Calculations on RuO4 adsorbed on a full inhibitor layer of benzaldehyde (bound by benzaldehyde → benzaldehyde*; 2.2 per nm²) on bare TiN(100) surface (A = 1.78 nm² per cell) with transition-state theory on optB88-vdW//r2SCAN+rVV10 (remark: not checked against measurements; its electronic state is in doubt; with estimated vibrations) yield a Arrhenius activation energy of molecular desorption (250 °C) of 5.77 eV, a log10 of the rate constant of molecular desorption in s⁻¹ (150 °C) of -50.9, a log10 of the rate constant of molecular desorption in s⁻¹ (250 °C) of -37.8 and a log10 of the rate constant of molecular desorption in s⁻¹ (350 °C) of -28.9.

With transition-state theory on optB88-vdW//r2SCAN+rVV10, we obtain for tricarbonyl(trimethylenemethane)ruthenium adsorbed on a full inhibitor layer of butylphosphonic acid (bound by BuPO3H2 + OH* → PC4H10O3* + H2O; 4.7 per nm²), less one molecule per cell, on amorphous Ta2O5 film surface with an areal OH density of 4.7/nm² (A = 1.27 nm² per cell) (remark: not checked against measurements; one patch of a glass that a learned potential made; the reference layer relaxed to a lower form; the slab has a lower form; with estimated vibrations) a Arrhenius activation energy of molecular desorption (250 °C) of 0.77 eV, a log10 of the rate constant of molecular desorption in s⁻¹ (150 °C) of 8.3, a log10 of the rate constant of molecular desorption in s⁻¹ (250 °C) of 10.1 and a log10 of the rate constant of molecular desorption in s⁻¹ (350 °C) of 11.3.

With RPBE//r2SCAN+rVV10, we obtain for the reaction C2H5O* + H2O → EtOH + OH* at a full inhibitor layer of ethanol (bound by EtOH → C2H5O* + ½ H2; 5.4 per nm²) on clean Co(0001) surface (A = 1.47 nm² per cell) (remark: r2SCAN+rVV10 missed its lab check on layers' densities and losses; includes a rearrangement of the surface; the top comes before the co-reactant splits) an activation barrier (from the adsorbed state) of 0.14 eV.

Calculations on the initial uptake of (2,4-dimethylpentadienyl)(ethylcyclopentadienyl)ruthenium with no inhibitor on clean Mo(110) compared with amorphous SiO2 with an OH density of 4.1 nm⁻² (at 10 Pa precursor) with transition-state theory on optB88-vdW//r2SCAN+rVV10 (no better than guessing on published processes) (remark: r2SCAN+rVV10 missed its lab check on sticking probabilities; first steps on ideal surfaces, not a film's selectivity; one patch of a glass that a learned potential made; the limits are for a further step that takes 1 s or no time; the slab has a lower form; this approach missed its lab check on selectivity; uptake on Mo(110) may be too high; uptake on SiO2 is rough) yield a lower limit of log10 of the uptake rate on Mo(110) over that on SiO2 (150 °C) of 0.0 and a upper limit of log10 of the uptake rate on Mo(110) over that on SiO2 (150 °C) of 4.3.

Calculations on the reaction [C2H4S2]H* + Ru(EtCp)2 → [C2H4S2]Ru(EtCp)* + EtCpH (Ru(EtCp)2 = bis(ethylcyclopentadienyl)ruthenium) at a full inhibitor layer of 1,2-ethanedithiol (bound by ethanedithiol + NH2* → C2H5S2* + NH3; 3.4 per nm²) on amorphous Si3N4 surface with 4.3 NH2 nm⁻² and 4.3 NH nm⁻² (1.16 nm² surface unit cell, gas-phase pressure of 10 Pa) with transition-state theory on r2SCAN+rVV10 (remark: not checked against measurements; its edge-sharing tetrahedra may be unusually reactive; one patch of a glass that a learned potential made; the reference layer relaxed to a lower form; the slab has a lower form; with estimated vibrations) yield a log10 of the reverse rate constant in s⁻¹ (250 °C) of 4.4 and a log10 of the reaction probability per collision (250 °C) of -13.7.

With transition-state theory on optB88-vdW//r2SCAN+rVV10, we obtain for the reaction MoO2Cl2 → MoO2Cl* + Cl* at a full inhibitor layer of (dimethylamino)trimethylsilane (bound by SiMe3(NMe2) → SiC3H9* + C2H6N*; 1.1 per nm²) on Mo(110), with half a layer of O in threefold hollows (2×1) (1.82 nm² cell, gas at 10 Pa) (remark: not checked against measurements; from a constrained structure, not a true saddle; the inhibitors move aside, over an unknown barrier; with estimated vibrations) a Arrhenius activation energy of the reaction from the adsorbed state (400 °C) of 0.20 eV, a log10 of the rate constant of the reaction from the adsorbed state in s⁻¹ (400 °C) of 11.7, a log10 of the reverse rate constant in s⁻¹ (400 °C) of 12.2 and a log10 of the forward rate per site in s⁻¹, ignoring the reverse reaction (400 °C) of 4.2.

Calculations on tris(methylcyclopentadienyl)yttrium adsorbed on a full inhibitor layer of butanethiol (bound by BuSH + OH* → C4H9S* + H2O; 3.3 per nm²) on amorphous HfO2 film surface with an areal OH density of 6.7/nm² (A = 1.19 nm² per cell) with rev-vdW-DF2//r2SCAN+rVV10 (remark: not checked against measurements; crowded by its periodic images; one patch of a glass that a learned potential made) yield a molecular adsorption energy (negative if bound) of -0.83 eV.

With transition-state theory on rev-vdW-DF2//r2SCAN+rVV10, we obtain for the reaction [C4H9S]* + Ru(chd)(CO)3 → [C4H9S]Ru(chd)(CO)2* + CO (Ru(chd)(CO)3 = tricarbonyl(1,3-cyclohexadiene)ruthenium) at a full inhibitor layer of butanethiol (bound by BuSH → C4H9S* + ½ H2; 6.1 per nm²), less one molecule per cell, on clean Cu(111) surface (1.48 nm² surface unit cell, gas-phase pressure of 10 Pa) (remark: not checked against measurements; from a constrained structure, not a true saddle; with estimated vibrations) a Arrhenius activation energy of the reaction from the adsorbed state (250 °C) of 3.35 eV, a log10 of the rate constant of the reaction from the adsorbed state in s⁻¹ (250 °C) of -19.8 and a log10 of the reaction probability per collision (250 °C) of -34.1.

Calculations on the reaction O-H* + HfCl4 → O-HfCl3* + HCl at a full inhibitor layer of 3-hexyne (bound by hexyne + H* → C6H11*; 2.8 per nm²) on model of the native oxide film on cobalt, wurtzite CoO(0001) with bridging OH at a surface density of 5.7 nm⁻² (1.40 nm² surface unit cell, gas-phase pressure of 10 Pa) with transition-state theory on rev-vdW-DF2//r2SCAN+rVV10 (remark: not checked against measurements; from a constrained structure, not a true saddle; the separated products may be too high; the true top may be higher; this method nearly closes the oxide's gap; with estimated vibrations) yield a log10 of the net rate per site in s⁻¹, ignoring competing reactions (150 °C) of -8.1, a log10 of the net rate per site in s⁻¹, ignoring competing reactions (250 °C) of -6.7 and a log10 of the net rate per site in s⁻¹, ignoring competing reactions (350 °C) of -5.8.

Calculations on the reaction O-[C3H9Si]* + MoO2Cl2 → O-MoO2Cl* + [C3H9Si]Cl at a full inhibitor layer of (dimethylamino)trimethylsilane (bound by SiMe3(NMe2) + H* → SiC3H9* + C2H7N; 3.0 per nm²) on hydroxylated monoclinic ZrO2(-111), with 4.5 bridging OH per nm² (1.33 nm² cell, gas at 10 Pa) with transition-state theory on HSE06-D3(BJ)//r2SCAN+rVV10 (remark: not checked against measurements; from a constrained structure, not a true saddle; the top may be a constrained point on the way into the layer; with estimated vibrations) yield a log10 of the net rate per site in s⁻¹, ignoring competing reactions (250 °C) of -7.1, a log10 of the net rate per site in s⁻¹, ignoring competing reactions (400 °C) of -6.0 and a log10 of the net rate per site in s⁻¹, ignoring competing reactions (550 °C) of -5.2.

Calculations on the reaction O-[C3H9Si]* + Cu(dmap)2 → O-Cu(dmap)* + [C3H9Si]dmap (Cu(dmap)2 = bis(1-dimethylamino-2-propoxo)copper) at a full inhibitor layer of (dimethylamino)trimethylsilane (bound by SiMe3(NMe2) + H* → SiC3H9* + C2H7N; 2.8 per nm²), less one molecule per cell, on amorphous SiO2 film surface with an areal OH density of 4.1/nm² (A = 1.45 nm² per cell) with rev-vdW-DF2//r2SCAN+rVV10 (remark: not checked against measurements; one patch of a glass that a learned potential made; the slab has a lower form) yield a reaction energy (from the separated reactants to the adsorbed products) of 0.35 eV and a reaction energy (from the separated reactants to the separated products) of 0.72 eV.

With r2SCAN+rVV10, we obtain for a full inhibitor layer of aniline (bound by aniline → C6H6N* + H*) on unpassivated (111)-oriented CoSi2 with a terminal Si-Co-Si trilayer (lateral cell area 1.10 nm², 3.6 molecules per square nanometre) a work function of 3.65 eV.

With rev-vdW-DF2//r2SCAN+rVV10, we obtain for the reaction [C2H3O2]* + MoCl5 → Cl* + [C2H3O2]MoCl4* at a full inhibitor layer of acetic acid (bound by AcOH + OH* → C2H3O2* + H2O; 4.1 per nm²), less one molecule per cell, on amorphous MoO3 slab with a surface OH density of 4.1 per nm², modeling the native oxide on molybdenum (A = 1.46 nm² per cell) (remark: not checked against measurements; an unconfirmed saddle; one patch of a glass that a learned potential made; the reference layer relaxed to a lower form) an activation barrier (from the adsorbed state) of 1.30 eV.

With transition-state theory on r2SCAN+rVV10, we obtain for the reaction Co(C5H5)* + H2 → CoH(C5H5)* + H* (with that H on an atom that held the fragment) on amorphous Al2O3 carrying chemisorbed O-Co(C5H5)* (from CoCp2 + O-H*, CpH eliminated), 7.2 OH per nm² (1.11 nm² surface unit cell, gas-phase pressure of 10 Pa) (remark: not checked against measurements; includes a rearrangement of the surface; one patch of a glass that a learned potential made; the precursor's own reaction is doubtful; the reference surface isn't in its lowest form; the slab has a lower form; with estimated vibrations) a log10 of the prefactor of the reaction from the adsorbed state in s⁻¹ (250 °C) of 12.4 and a log10 of the rate constant of the reaction from the adsorbed state in s⁻¹ (250 °C) of 9.1.

Calculations on the reaction N-H* + RuO4 → N-RuO3(OH)* on 2×1 reconstruction of Si(100) with one NH2 and one H coadsorbed on each dimer and NH2 at the same end of every dimer in a row (A = 1.18 nm² per cell) with r2SCAN+rVV10 (remark: this method missed its lab check on barriers; a lower, reacted state exists; an electron probably moves on adsorption) yield an activation barrier (from the adsorbed state) of 1.01 eV.

With transition-state theory on optB88-vdW//r2SCAN+rVV10, we obtain for TaCl5 adsorbed on a full inhibitor layer of butanethiol (bound by BuSH → C4H9S* + ½ H2; 5.7 per nm²) on bare Ru(0001) (1.57 nm² cell, gas at 10 Pa) (remark: not checked against measurements; with estimated vibrations) a log10 of the equilibrium fractional coverage by the intact molecule, ignoring reactions (400 °C) of -7.7.

With transition-state theory on r2SCAN+rVV10, we obtain for the reaction MoF6 → MoF5* + F* at a full inhibitor layer of butanethiol (bound by BuSH → C4H9S* + ½ H2; 6.1 per nm²) on clean W(110) surface (1.48 nm² surface unit cell, gas-phase pressure of 10 Pa) (remark: not checked against measurements; each molecule is taken to wait as the bound ion; from a constrained structure, not a true saddle; other bonds change too; the inhibitors move aside, over an unknown barrier; the top may be a constrained point on the way into the layer; with estimated vibrations) a log10 of the reverse rate constant in s⁻¹ (400 °C) of -3.7 and a log10 of the reaction probability per collision (400 °C) of -5.9.

With transition-state theory on r2SCAN+rVV10, we obtain for MoO2Cl2 adsorbed on a full inhibitor layer of 3-hexyne (bound by hexyne + H* → C6H11*; 2.7 per nm²) on amorphous WO3 with 4.1 OH/nm² (model of the native oxide on W) (A = 1.46 nm² per cell) (remark: not checked against measurements; one patch of a glass that a learned potential made; with estimated vibrations) a log10 of the rate constant of molecular desorption in s⁻¹ (250 °C) of 12.9.

With r2SCAN+rVV10, we obtain for H2O adsorbed on a full inhibitor layer of butylphosphonic acid (bound by BuPO3H2 → PC4H10O3* + H*; 3.8 per nm²) on bare TiSi2 (C54) (001) (A = 1.57 nm² per cell) (remark: includes a rearrangement of the surface; the slab has a lower form) a shortest distance from the molecule's O to the surface's Ti of 2.13 Å, a shortest distance from the molecule's H to the surface's O of 1.62 Å, an elongation of the molecule's most stretched O-H bond on adsorption of 4 % and a net Bader charge of the adsorbed molecule of 0.01 e.

Calculations on the reaction MoCl5 → MoCl4* + Cl* at a full inhibitor layer of acetylacetone (enol) (bound by Hacac + OH* → C5H7O2* + H2O; 2.5 per nm²), less one molecule per cell, on non-crystalline RuO2 skin on Ru(0001) carrying 3.8 OH groups per nm² (native oxide of ruthenium, modelled) (1.57 nm² surface unit cell, gas-phase pressure of 10 Pa) with transition-state theory on rev-vdW-DF2//r2SCAN+rVV10 (remark: not checked against measurements; a structure isn't fully relaxed; its electronic state is in doubt; one patch of a glass that a learned potential made; with estimated vibrations) yield a log10 of the reverse rate constant in s⁻¹ (400 °C) of 5.9.

Calculations on (cyclopentadienyl)trimethoxohafnium adsorbed on bare TaN(100), cubic phase, distorted (A = 1.54 nm² per cell) with rev-vdW-DF2//r2SCAN+rVV10 (remark: not checked against measurements; a structure isn't fully relaxed; its electronic state is in doubt; the ideal slab's distortion is peculiar to this cell) yield a molecular adsorption energy (negative if bound) of -3.92 eV.

Calculations on the reaction O-H* + MoF6 → O-MoF5* + HF on GaN(0001), with OH on three in four of the top Ga atoms and H2O on the rest (1.05 nm² cell) with HSE06-D3(BJ)//r2SCAN+rVV10 (remark: r2SCAN+rVV10 missed its lab check on barriers; a higher saddle may lie on the way; the polar slab has an unscreened field; the slab has a lower form) yield a transition-state energy (relative to the separated reactants) of -1.19 eV.

With HSE06-D3(BJ)//r2SCAN+rVV10, we obtain for the reaction Ge-H* + MoF6 → Ge-MoF5* + HF on Ge(100)-(2×1), with one H on each dimer atom (1.28 nm² cell) (remark: not checked against measurements; the path was followed in a higher electronic state) a reaction energy (from the separated reactants to the adsorbed products) of -0.67 eV and a desorption energy of the gaseous product of 0.49 eV.

With r2SCAN+rVV10, we obtain for H2 adsorbed on Cu2O(100) with 5.6 bridging OH per nm² (a model of copper's native oxide), carrying the product of O-H* + MoO2(acac)2 → O-MoO2(acac)* + Hacac (A = 1.43 nm² per cell) (remark: the precursor's own reaction is doubtful) a change in the cell's dipole moment on adsorption (positive if its positive end points outward) of -0.01 e Å, a zero-point correction to the adsorption energy of 0.07 eV and a harmonic entropy of adsorption (250 °C, 1 bar) of -81 J/(mol K).